DFT results

According to DFT (PBEsol), Rb2AlGaS4 (C2) (1 + 1 superlattice) (remark: doubtful) has a hole conductivity effective mass (directional harmonic mean) of 2.003 m_0. At the PET-OMat-S (machine-learned potential) level, Ru2NiPt8Au (Pmm2) (1 + 1 superlattice) shows an average volume per atom of 15.2 Å^3/atom. According to r2SCAN meta-GGA, rhombohedral AsCsCu₃KPRb (R3m, #160) (superlattice with a 1 + 1 repeat) has an average volume per atom of 27.5 Å^3/atom. At the rev-vdW-DF2 level, ZrTiTe4 (C2/m) shows a calculated energy band gap of 0.00 eV. According to DFT (PBEsol), Hf2Ga (I4/mcm) has a formation energy per atom of -0.42 eV per atom. At the r2SCAN meta-GGA level, MnCu5 (Amm2) (remark: not the ground state) shows a net magnetic moment μ of 0.70 Bohr magnetons per atom. At the HSE06 hybrid DFT level, KNaNb2O6 (P4/mmm) (1 + 1 superlattice) shows a formation energy per atom of -2.63 eV per atom. According to HSE06 hybrid DFT, orthorhombic BaCaO₄ (Cmme, #67) (superlattice with a 2 + 2 repeat) has a mean bond length at the Ca site for 10-fold coordination of 2.569 Å.